HfO2 (hafnium oxide) in No. 14 (baddeleyite, a < b < c, β = 100°, uniaxial strain perpendicular to (100), transverse lattice vectors fixed) was studied in r²SCAN (remark: on a k-mesh that may miss the band edges; past the first instability in r2SCAN), where its theoretical bandgap under a tensile strain of 12% equals 3.97 eV and its theoretical bandgap under a tensile strain of 12.4% equals 3.94 eV. Within transition-state theory on ωB97M-V//PBE0-D3(BJ), the gas-phase reaction Ir(acac)(CO)2 + H2 → IrH(CO)2 + Hacac (acac: acetylacetonato) (remark: not checked against measurements; the saddle lies below the separated products; oxidative addition wasn't searched) is found to have a log10 of the effective first-order rate constant in s⁻¹ for 100 Pa of coreactant at 200 °C of -9.6, a log10 of the effective first-order rate constant in s⁻¹ for 100 Pa of coreactant at 300 °C of -7.1 and a log10 of the effective first-order rate constant in s⁻¹ for 100 Pa of coreactant at 400 °C of -5.4. Si_Al at the Σ5(310)[001] STGB in RuAl (CsCl structure) (3.55 at/nm² of solute) was studied in LAK + Landauer transport (remark: the same calculation in r2SCAN missed its lab check on pure metals' clean boundaries; may not be converged), where its additional specific resistance due to the solute equals 0.2 fΩ m², its RA product equals 2.77 fΩ m², its mean electron reflection probability equals 78.3 % and its areal Landauer conductance equals 0.2823 ×10¹⁵ S/m². Within HSE06+D3(BJ)//r²SCAN+rVV10, a 6-atom Al cluster on bare β-Si3N4(0001) (unreacted with the surface) (remark: the same calculation in r2SCAN+rVV10 missed its lab check; the surface is metastable, as it has a lower form; the flat form isn't level) is found to have an energy of the heaped or upright form less the flat-lying form of 0.71 eV. Within HSE06, F in an interstitial position (F_i) in BN (boron nitride) in No. 216 (remark: a lower state may be missing; this method missed its lab check) is found to have a q_max (stable charge states) of 1 e and a minimum stable charge state of -1 e. Within HSE06, an O vacancy in amorphous In-Ga oxide (In:Ga = 3:1) (180-atom sample no. 7) (remark: a learned potential made the glass; not checked against measurements; the RPA puts such levels lower in energy) is found to have an E_c − E(+2/0), lowest-energy site for each charge state of -0.58 eV. An O atom (bonded to 4 In; 3.92 Å from the defect) at an O vacancy (charge +2; the missing O was bonded to 4 In; nearest metals In at 2.2 Å, In at 2.4 Å, In at 2.4 Å, In at 2.7 Å and In at 4.0 Å) in amorphous form of In2O3 was studied in r²SCAN (remark: not checked against measurements; a learned potential made the glass; without the cell's charged background, about 0.2 eV higher per unit of positive charge; with the core hole its sign may differ), where its initial-state chemical shift of the O 1s binding energy from its mean in the defect-free film equals 0.18 eV and its O 1s BE shift (initial state only, same atom, defective minus pristine) equals 0.15 eV. Within PBEsol + dilute-defect thermodynamics, an Al monovacancy (VAl) in AuAl2 (purple plague) in No. 225 (remark: not checked against measurements) is found to have a low-T effective defect formation energy, E_f^eff, for the on-stoichiometry crystal of 1.55 eV. Within GGA-PBEsol, tin replacing tungsten at the pure screw (1/2)⟨111⟩ dislocation in W (tungsten) in No. 229 (slip vector 1/2⟨111⟩, line sense along ⟨111⟩, one defect per 8.2 Å of dislocation length) is found to have a Sn nearest-neighbour distance in bulk of 2.79 Å and a Löwdin partial charge of Sn in bulk material of -0.28 e. normal Al-O bond near the interface of a-Al2O3 on a-InGaZn4O7 (0.9 Å into the amorphous Al2O3 from interface 1, total charge 0, reaction: Al-O + H2 → Al-H + H-O) was studied in r²SCAN+rVV10 + transition-state theory with a kT/h prefactor (remark: one path at one site in one model; not checked against measurements), where its decadic logarithm of the ZPVE-corrected rate constant of the reverse reaction in s⁻¹ at 125 °C equals 9.0 and its decadic logarithm of the ZPVE-corrected rate constant of the reverse reaction in s⁻¹ at 400 °C equals 10.8. A Br atom (bonded to H, and to Al of the surface) of intact adsorbed HBr on clean (10-10) surface of AlN (adsorbed at a surface density of 1.08 × 10¹⁴ per cm²) was studied in r²SCAN+rVV10 (remark: at best metastable, as a reacted form is lower), where its r(Br-H) equals 1.44 Å, its adsorbate–surface Br–Al bond length equals 2.62 Å and its height z (z = 0 at the top heavy atom of the adsorbate-free surface) equals 2.2 Å. Within rev-vdW-DF2, CH3F adsorbed on Al/Ni-terminated NiAl(110) is found to have a vibrational zero-point energy change accompanying adsorption of 0.03 eV, a net Bader charge of the adsorbate of -0.08 e, a work function change upon adsorption at one adsorbate per 0.94 nm² of -0.72 eV and a highest harmonic vibrational frequency of the adsorbate of 3072 1/cm. Within DD-RSH-CAM, Na in an interstitial position (Na_i) in rutile (titanium dioxide) (remark: a lower state may be missing; this method missed its lab check on levels) is found to have a spectral width of the emission at T = 300 K (h⁺ capture, initial q = 0) of 0.71 eV. Mo/N-terminated β-Mo2N(001) with adsorbed CO2 was studied in detailed balance with unit sticking on rev-vdW-DF2 (remark: this method missed its lab check on binding energies), where its log₁₀ of the desorption rate coefficient in s⁻¹ at 200 °C equals -3.7, its log₁₀ of the desorption rate coefficient in s⁻¹ at 300 °C equals -0.2 and its log₁₀ of the desorption rate coefficient in s⁻¹ at 400 °C equals 2.3. Within ωB97M(2)//PBE0-D3(BJ), the gas-phase reaction SiH3(OiPr) → SiH3 + OiPr (remark: not checked against measurements) is found to have a BDE_298 of 468.6 kJ/mol. the intermediate in the aqueous cleavage of the Ga-N bond of Ga(OH)2(H2O)-NHGa(OH)2(H2O) (a cluster model of GaN) by Cl⁻ (3 further explicit waters, etchant at 1 mol/L, a path on which the metal first binds the new group; at this point: with the bond whole and a new group other than water on the metal) was studied in ωB97M-V/SMD//B3LYP-D4, where its Wiberg bond index (WBI) for the Ga-N bond to the departing group equals 0.52, its IAO partial charge of the central Ga equals 1.19 e, its IAO partial charge of the leaving nitrogen atom equals -0.96 e and its Wiberg bond order of the new Ga–Cl bond equals 0.80.